Simulation summary

[r²SCAN] Nb2CoSi2 (niobium cobalt silicide) (Immm): μ_Co = 0.41 Bohr magnetons
[r²SCAN] quadruple perovskite SrCu3Ru4O12: μ_Cu = -0.41 Bohr magnetons, μ_Ru = 0.94 Bohr magnetons, μ_O = 0.10 Bohr magnetons
[r²SCAN] ScHf (P-6m2): μ_Sc = 0.11 Bohr magnetons
[r²SCAN] La2Y3Ni2 (C2/m): μ_La = 0.08 Bohr magnetons, μ_Ni = 0.04 Bohr magnetons
[r²SCAN+rVV10] Cs2NbIBr5 (I4mm): μ_Nb = 0.70 Bohr magnetons
[r²SCAN] Cr6C3N (R3): μ_N = -0.03 Bohr magnetons
[r²SCAN] Hf2MnFeIr2Al2 (P-4m2): μ_Hf = 0.05 Bohr magnetons, μ_Mn = 3.70 Bohr magnetons, μ_Fe = -1.96 Bohr magnetons
[r²SCAN] Li3Pa3VSe8 (lithium protactinium vanadium selenide) (R-3m): μ_Pa = 1.14 Bohr magnetons, μ_V = 2.42 Bohr magnetons
[r²SCAN+U] RbSrMoF6 (rubidium strontium molybdenum fluoride) (Imma): μ_Mo = 1.71 Bohr magnetons
[r²SCAN] CmVS3 (Pnma): magnetic moment per Cm site = 6.73 Bohr magnetons, μ_V = -1.64 Bohr magnetons
[r²SCAN] CrPuO4(OH)2 (P-1): μ_Cr = 2.16 Bohr magnetons, μ_Pu = 1.53 Bohr magnetons
[r²SCAN] intermetallic Sc2Co3Pd (P6_3/mmc): μ_Sc = -0.38 Bohr magnetons, μ_Co = 1.65 Bohr magnetons, μ_Pd = 0.03 Bohr magnetons
[r²SCAN] Tl2U3NpO12 (thallium uranium neptunium oxide) (R-3m): μ_U = 0.04 Bohr magnetons, μ_Np = 2.55 Bohr magnetons
[r²SCAN+U] Cd6FeO8 (I4/mmm): μ_Fe = 3.42 Bohr magnetons
[r²SCAN] CrRhP (chromium rhodium phosphide) (Pnma): μ_P = 0.00 Bohr magnetons
[r²SCAN+U] Ba4FeTi2O10 (barium iron titanium oxide) (Cmce): μ_Fe = 1.84 Bohr magnetons